Calculated properties

BiInSe₃ [R3m], 300 K | r2SCAN+rVV10 | median speed of the phonons responsible for heat conduction along the hardest heat-flow direction: 1.2 km s⁻¹ | median phonon scattering time for heat-carrying modes in the direction of poorest heat conduction: 40 ps
Ge₄S₆Si [Cc] | r2SCAN + spin-orbit coupling | intrinsic S at 900 K: -355 μV K⁻¹
Cd4ZnS5 [R3m], electrons | r2SCAN + spin-orbit coupling | absolute Seebeck coefficient S(T = 900 K) at doping level N = 1e+18 cm⁻³: -412 μV K⁻¹ | absolute Seebeck coefficient S(T = 900 K) at doping level N = 1e+19 cm⁻³: -222 μV K⁻¹ | absolute Seebeck coefficient S(T = 900 K) at doping level N = 1e+20 cm⁻³: -81 μV K⁻¹
GaN₄TaZn₂ [Pmn2₁] | r²SCAN (remark: signs depend on the cell's orientation) | piezoelectric coefficient e15: 0.11 C/m² | piezoelectric coefficient e24: 0.27 C/m² | piezoelectric coefficient e31: 0.30 C/m² | piezoelectric coefficient e32: 0.28 C/m² | piezoelectric coefficient e33: -0.78 C/m²
B₂MnO₆Sr₂ [C2/m] | r2SCAN+U | average second-order on-site IFC of Sr atoms: 114 N/m | average second-order on-site IFC of Mn atoms: 144 N/m | average second-order on-site IFC of B atoms: 608 N/m | average second-order on-site IFC of O atoms: 290 N/m
Ba4SbPO [I4mm], electrons | r2SCAN + spin-orbit coupling (remark: The undoped crystal's own electrons and holes change the coefficient by 10 μV/K or more up to 10¹⁸ per cm³ at 900 K, and the second set's often at heavier doping and lower temperature too. Those values hang on the gap, and on giving electrons and holes the same relaxation time. r2SCAN usually makes a gap too narrow. HSE06 gives these bands a gap of 1.07 eV) | absolute Seebeck coefficient S(T = 900 K) at doping level N = 1e+18 cm⁻³: -471 μV K⁻¹ | absolute Seebeck coefficient S(T = 900 K) at doping level N = 1e+19 cm⁻³: -317 μV K⁻¹ | absolute Seebeck coefficient S(T = 900 K) at doping level N = 1e+20 cm⁻³: -148 μV K⁻¹
PtS₄Sn [P2/m] | r2SCAN+rVV10 and r2SCAN | frequency of the strongest IR mode: 262 1/cm | intensity of the strongest IR band: 373 km/mol | total infrared absorption intensity: 1354 km/mol | frequency of the highest polar LO mode: 346 1/cm
HfO₈W₂ [P3̄m1] | r2SCAN and r2SCAN+rVV10 | frequency of the highest polar LO mode: 1024 1/cm
HoPdSn [Pnma] | r²SCAN | electrical resistivity at 300 K: 36.0 μΩ·cm
FeLaO₄Sr [I4mm] | r2SCAN+U and HSE06 | optical dielectric constant: 4.58 | ε0 − ε∞: 32.8 | refraction index: 2.14 | birefringence: 0.004 | sub-gap reflectivity R: 0.132 | high-frequency polarizability α∞: 12.4 Å³ per formula unit
LaY2TaO7 [Cmcm] | r²SCAN (remark: without LO-TO splitting) | highest Γ-point phonon frequency: 854 1/cm
KY2CuS4 [Cmcm] | r²SCAN | first moment of the normalized potassium partial phonon density of states: 121 1/cm | first moment of the normalized yttrium partial phonon density of states: 146 1/cm | first moment of the normalized copper partial phonon density of states: 120 1/cm | first moment of the normalized sulfur partial phonon density of states: 233 1/cm
ordered Ba₀.₂₅Ca₀.₇₅Se [P6₃/mmc] | r2SCAN+rVV10 | specific heat at constant volume at 298 K: 0.334 J/g·K
AgIn₅S₄Se₄ [P4̄2m] | r2SCAN+rVV10 | Ag RMS displacement per axis at 0 K: 0.056 angstrom | In RMS displacement per axis at 0 K: 0.043 angstrom | Se RMS displacement per axis at 0 K: 0.047 angstrom | S RMS displacement per axis at 0 K: 0.054 angstrom
AsRhTi [F4̄3m] | r²SCAN | optical dielectric constant: 17.0 | ε0 − ε∞: 7.73 | refraction index: 4.12 | birefringence: 0.000 | sub-gap reflectivity R: 0.371 | high-frequency polarizability α∞: 10.1 Å³ per formula unit
Al₂S₄Sr [Fddd] | r²SCAN | average second-order on-site IFC of Sr atoms: 62 N/m | average second-order on-site IFC of Al atoms: 213 N/m | average second-order on-site IFC of S atoms: 146 N/m
CuMg₃Y₃Zn₂ [P6̄2m] | r²SCAN | ρ (I ∥ a) at 300 K: 62 μΩ·cm | electrical resistivity along the c axis at 300 K: 28 μΩ·cm
Ta4N5 [I4/m], at 600 K | r²SCAN (remark: metallic, and in good metals electrons carry most of the heat; by r2SCAN, their part is 9.4 W/(m K) at 300 K; the lattice part leaves out scattering by electrons, so may be too high) | κL: 7.4 W/m·K | κ_lat without phonon-isotope scattering: 7.4 W/m·K | phonon thermal conductivity κph in grains of size 100 nm: 5.0 W/m·K | lattice thermal diffusivity: 2.2 mm²/s | CV per unit volume: 3.41 MJ/(m³ K) | heat-capacity-weighted mean anharmonic linewidth relative to frequency (%): 2.3
MnFe2F8 [I-42m] | r2SCAN+U and HSE06 | frequency of the strongest IR mode: 509 1/cm | intensity of the strongest IR band: 1175 km/mol | total infrared absorption intensity: 4071 km/mol | frequency of the highest polar LO mode: 634 1/cm
F₇NbSn [P2₁/m] | r2SCAN+rVV10 | shortest Nb–F bond length: 1.87 angstrom | shortest Sn–F bond length: 2.19 angstrom
Ge₇P₁₂Sr [R3̄] | r²SCAN | Sr c-axis RMS displacement at 298 K: 0.144 angstrom | r.m.s. amplitude of thermal vibration of Sr transverse to the c-axis at T = 298 K: 0.412 angstrom | Ge c-axis RMS displacement at 298 K: 0.094 angstrom | r.m.s. amplitude of thermal vibration of Ge transverse to the c-axis at T = 298 K: 0.084 angstrom | P c-axis RMS displacement at 298 K: 0.095 angstrom | r.m.s. amplitude of thermal vibration of P transverse to the c-axis at T = 298 K: 0.089 angstrom
barium tetragermanate-type BaO₉Si₄ [P321], electrons in the conduction band | r2SCAN + spin-orbit coupling | absolute Seebeck coefficient S(T = 600 K) at doping level N = 1e+18 cm⁻³: -548 μV K⁻¹ | absolute Seebeck coefficient S(T = 600 K) at doping level N = 1e+19 cm⁻³: -352 μV K⁻¹ | absolute Seebeck coefficient S(T = 600 K) at doping level N = 1e+20 cm⁻³: -173 μV K⁻¹ | absolute Seebeck coefficient S(T = 600 K) at doping level N = 1e+21 cm⁻³: -73 μV K⁻¹
AgMg₂Sr [Cmcm] | r²SCAN | plasma frequency: 4.5 eV | root-mean-square Fermi velocity: 0.62 ×10⁶ m/s | D(EF) including both spins: 0.55 per eV per atom | EPC constant λ: 0.29 | transport electron-phonon coupling constant: 0.28 | median phonon energy weighted by α_tr²F(ω)/ω: 14 meV
AsCrFeO₃Sr₂ [P4/nmm] | r²SCAN | first moment of the normalized strontium partial phonon density of states: 141 1/cm | first moment of the normalized iron partial phonon density of states: 194 1/cm | first moment of the normalized chromium partial phonon density of states: 301 1/cm | first moment of the normalized arsenic partial phonon density of states: 170 1/cm | first moment of the normalized oxygen partial phonon density of states: 384 1/cm